First-principles data

Task: estimate the r²SCAN molecular dynamics result for the recoil ejection of Mo from the surface of F-modified Mo(110) (3.6 F nm⁻² added to the bare surface) (kick along the outward normal to the Mo atom, which has 10 Mo-Mo and 1 Mo-F bonds to the surface and lies 1.43 Å below the highest atom, 0.84 nm² cell at 0 K, one trajectory after a recoil of 8.331 eV).
Answer: local moment μ_Mo (within atomic spheres, t = 14.27 fs) 0.00 μ_B, local moment μ_Mo (within atomic spheres, t = 26.73 fs) 2.05 μ_B, local moment μ_Mo (within atomic spheres, t = 43.61 fs) 3.13 μ_B, local moment μ_Mo (within atomic spheres, t = 62.63 fs) 3.83 μ_B, local moment μ_Mo (within atomic spheres, t = 82.24 fs) 4.16 μ_B and local moment μ_Mo (within atomic spheres, t = 108.39 fs) 4.35 μ_B

Q: What does transition-state theory on r²SCAN+rVV10 give for one Kr atom in a-Y2Si2O7 (at one cell's bottleneck, in a ring of 2 Y, 5 Si and 7 O atoms, centred 1.41 Å from the nearest atom of the undisturbed glass, closest contact Kr to O 2.57 Å) (remark: not checked against measurements; a learned potential made the glass; bonds of the glass change; a lower path may be missing; uncertain by an order of magnitude or more; a real film may be far more permeable)?
A: The log10 of that cell's dilute-gas permeability in mol/(m s Pa) at 25 °C is -81.7, the log10 of that cell's dilute-gas permeability in mol/(m s Pa) at 200 °C is -56.8, the log10 of that cell's dilute-gas permeability in mol/(m s Pa) at 400 °C is -44.2 and the log10 of that cell's dilute-gas permeability in mol/(m s Pa) at 900 °C is -31.4.

Q: What does RPBE//r²SCAN+rVV10 give for AlN (10-10) slab with every top Al bonded to one F and every top N to one H, after 3.2 N/nm² were exchanged, each N for 3 F (0.93 nm² cell) (remark: a rebuilt layer, which a real surface needn't reach)?
A: The E_vac(modified) − E_vac(unmodified), each relative to the potential deep in the slab is 0.93 eV.

Q: What does DFT-HSE06 give for an O vacancy with added NH near the interface of amorphous HfO2 on amorphous InGa3Zn2O8 (0.2 Å into the amorphous HfO2 from interface 1) (remark: one site in one model; the glass itself may hold the carrier; the passivant doesn't stay bonded at the defect; includes a wider rearrangement of the stack; this method missed its lab check)?
A: The thermodynamic charge-state transition energy (+5/+4) measured from the valence band top of amorphous InGa3Zn2O8 is 1.88 eV and the thermodynamic charge-state transition energy (+4/0) measured from the valence band top of amorphous InGa3Zn2O8 is 2.69 eV.

Task: estimate the DFT-r2SCAN result for an O atom (bonded to 3 In and 1 Ga; 3.21 Å from the defect) at an O vacancy (charge +2; the missing O was bonded to 1 In and 2 Ga; nearest metals Ga at 1.8 Å, Ga at 2.3 Å, In at 2.5 Å, In at 3.1 Å and In at 3.4 Å) in amorphous In-Ga oxide (In:Ga = 1:1) (remark: not checked against measurements; a learned potential made the glass; without the cell's charged background, about 0.2 eV higher per unit of positive charge; with the core hole its sign may differ).
Answer: O 1s XPS binding energy shift (initial-state approximation) referenced to the mean of all O sites in the defect-free film 0.05 eV and initial-state oxygen 1s core-electron binding energy minus that of the same atom without the defect -0.70 eV

Task: estimate the DFT-r2SCAN result for the recoil ejection of SiH from the surface of initially bare Si(100), with buckled dimers (p(2×2)), then modified (added H: 6.8 per nm²) (kick along the outward normal to the group SiH as a whole, which has 3 Si-Si bonds to the surface and whose Si lies 1.40 Å below the highest atom, 1.18 nm² cell at 0 K) (remark: Bader's method divides the host's own bonds unreliably).
Answer: Bader effective charge of the struck silicon atom before momentum transfer 0.60 e and mean Bader charge ⟨q_Si⟩ of its bonding partners before the recoil 0.22 e

Task: estimate the RPBE result for S diffusion along the Σ19 (331)[1-10] symmetric tilt grain boundary in fcc Cu (remark: the same calculation in r2SCAN missed its lab check).
Answer: relative stability of substitutional S (energy above the lowest-energy S state there) 0.04 eV, energy of the S–vacancy pair on the Cu lattice sites above the S ground-state configuration there 0.36 eV and ΔE of the S interstitial or interstitialcy vs. the most stable S configuration there 0.00 eV

Task: estimate the DFT-r2SCAN result for dissolved Os in TiRu in Pm-3m (rich limits set by the pure elements or spontaneous vacancies, ignoring other compounds) (remark: this method missed its lab check; may not be converged with the cell's size; this route is in doubt).
Answer: equilibrium activation energy for diffusion by the Ti vacancy mechanism, relative to its most stable site (Ru-rich limit) 6.14 eV and equilibrium activation energy for diffusion by the Ti vacancy mechanism, relative to its most stable site (Ti-rich limit) 11.23 eV

Q: What does RPBE//rev-vdW-DF2 give for the reaction Ni(tmeda)Cl2* → NiCl2* + tmeda* on Ni/Si-terminated NiSi(111) precovered with 3.9 I per nm² (1.54 nm² cell, tmeda: tetramethylethylenediamine) (remark: the path may rise further; only an estimate, as no saddle converged; may be bound too weakly, as this method favours another spin; the reactant is unbound in this method, so this means little)?
A: The activation energy (Ea) relative to the adsorbed reactant state is 0.73 eV.

Q: What does rev-vdW-DF2//r²SCAN+rVV10 give for the reaction YI* + F* + HI(g) → YI2* + HF(g) at a top Y atom (originally bonded to 8 F) on (010) surface of YF3 (1.66 nm² cell) (remark: not checked against measurements)?
A: The ΔE_uptake of the ligand is 0.28 eV.

Q: What does r²SCAN+rVV10//rev-vdW-DF2 give for the reaction Ti(N(CH3)2)2Cl2* → Ti(N(CH3)2)Cl2* + N(CH3)2* on Al-terminated γ-TiAl(110) precovered with 3.7 CH3CH(CH2)CH3 per nm² (1.37 nm² cell) (remark: the same calculation in rev-vdW-DF2 missed its lab check on clean surfaces' barriers; the surface itself rearranges; the layer rearranges into a higher form than its reference, and a lower one may exist; may include a further rebuilding of the surface; the slab's lower magnetic state isn't used; it binds differently on the clean surface)?
A: The coverage-induced shift of the transition-state energy from its clean-surface value, both relative to the gas phase is 3.20 eV.

Task: estimate the ωB97M-V/C-PCM//B3LYP-D4 with no outer waters and a literature proton hydration energy result for the reaction [Te(C4H3O6)(OH)4]⁻(aq) ⇌ [Te(C4H2O6)(OH)4]²⁻(aq) + H⁺(aq) (ligand, in any protonation state: L-tartrate) (remark: the same calculation in ωB97M-V/SMD missed its lab check).
Answer: acidity constant pK_a at 25 °C 2.1